Calculated properties

Formula & Case & Method & Remark & Result \\
\hline
trisilylamine adsorbed on β-Si3N4(0001) with 6.0 NH2 and 6.0 NH per nm² & adsorbed as the whole molecule, 0.67 per square nanometre & RPBE-D3//r2SCAN+rVV10 & not checked against measurements & adsorption energy (negative if bound) -0.50 eV \\
SiClF3–MoSi2(110) adsorption system (tetragonal substrate, molybdenum/silicon surface termination) & - & r2SCAN+rVV10//rev-vdW-DF2 & the same calculation in rev-vdW-DF2 missed its lab check & adsorption energy (negative if bound) -0.54 eV; formation energy (against HF(g), SiH4(g), HCl(g) and H2(g)) -5.51 eV \\
EtOH adsorbed on fluorinated rutile SnO2(110), with 4.7 terminal F and 4.7 bridging F per nm² & coverage 0.78 per nm², intact & rev-vdW-DF2//r2SCAN+rVV10 & not checked against measurements; depends on the slab's thickness & adsorption energy (negative if bound) -0.76 eV \\
AlMe2Cl adsorbed on AlN(0001), with NH2 on three in four of the top Al atoms and NH3 on the rest & adsorbed as the whole molecule, 1.00 per square nanometre & RPBE-D3//r2SCAN+rVV10 & not checked against measurements; the slab has an unscreened polarization field; counts from the monomer, though the vapour can be largely dimers & adsorption energy (negative if bound) -1.31 eV \\
Mo(N(CH3)2)4 adsorbed on Mo(110) precovered with 3.4 N(CH3)2 per nm² & surface cell area 1.75 nm² & optB88-vdW//rev-vdW-DF2 & the same calculation in rev-vdW-DF2 missed its lab check on clean surfaces & adsorption energy (negative if bound) -0.92 eV \\
TaF5 adsorbate on the (101) surface of α-cristobalite SiO2 bearing 2.4 Me3SiO– and 2.4 OH groups per nm² & adsorbed as the whole molecule, 0.61 per square nanometre & ωB97M-V//r2SCAN+rVV10 & not checked against measurements; distant slab atoms move, so it may depend on the cell's size; one of several forms of this termination; counts from the monomer, though the vapour can be largely dimers & adsorption energy (negative if bound) -1.23 eV \\
ZrCp(NMe2)3 adsorbed on amorphous HfO2 with 6.7 OH per nm² & adsorbed as the whole molecule, 0.84 per square nanometre & r2SCAN+rVV10 & not checked against measurements; one small patch, and a learned potential made the glass; a bond of the surface opens & adsorption energy (negative if bound) -1.68 eV \\
aniline adsorbed on hydroxylated anatase TiO2(001), with 4.7 terminal OH per nm² & adsorbed as the whole molecule, 0.78 per square nanometre & HSE06-D3//r2SCAN+rVV10 & not checked against measurements; the real surface's reconstruction is left out & adsorption energy (negative if bound) -1.19 eV \\
ZrCl4 on clean Ti(0001) & adsorbed as the whole molecule, 0.84 per square nanometre & vdW-DF2 & the same calculation in r2SCAN+rVV10 missed its lab check; partly dissociated, with a bond stretched by over 18%; may include a change of the slab's magnetic state; at best metastable, as a reacted form is lower in r2SCAN+rVV10 & adsorption energy (negative if bound) -3.84 eV \\
SiMe3F adsorbed on bare Ge(100), with buckled dimers (p(2×2)) & coverage 0.78 per nm², intact & RPBE-D3//r2SCAN+rVV10 & the same calculation in r2SCAN+rVV10 missed its lab check & adsorption energy (negative if bound) -0.36 eV \\
SiCl4 on the Ru(0001) surface covered by one monolayer of H occupying fcc threefold hollows & adsorbed as the whole molecule, 0.99 per square nanometre & rev-vdW-DF2 & not checked against measurements & adsorption energy (negative if bound) -0.37 eV \\
Co(MeCp)2 adsorbed on hydroxylated α-Al2O3(0001), with 15.3 bridging OH per nm² & adsorbed as the whole molecule, 0.73 per square nanometre & ωB97M-V//r2SCAN+rVV10 & not checked against measurements & adsorption energy (negative if bound) -0.89 eV \\
AlCl3 adsorbed on a-Si2N2O (1.7 NH2 nm⁻², 3.4 OH nm⁻², 3.4 NH nm⁻²) & adsorbed as the whole molecule, 0.85 per square nanometre & ωB97M-V//r2SCAN+rVV10 & not checked against measurements; one small patch, and a learned potential made the glass; counts from the monomer, though the vapour can be largely dimers; the surface is metastable, as it has a lower form; a bond of the surface opens & adsorption energy (negative if bound) -2.34 eV \\
H2Se on the fully Si–H terminated Si(111) surface & adsorbed as the whole molecule, 0.87 per square nanometre & rev-vdW-DF2//r2SCAN+rVV10 & not checked against measurements & adsorption energy (negative if bound) -0.13 eV \\
CH4 adsorbed on bare α-MoO3(010) & coverage 0.77 per nm², intact & RPBE-D3//r2SCAN+rVV10 & - & adsorption energy (negative if bound) -0.11 eV \\
MeOH adsorbed on TiN(111), with a full layer of O in the places of the next N, and H on one O in three & adsorbed as the whole molecule, 1.08 per square nanometre & rev-vdW-DF2 & not checked against measurements; an idealized termination & adsorption energy (negative if bound) -0.68 eV \\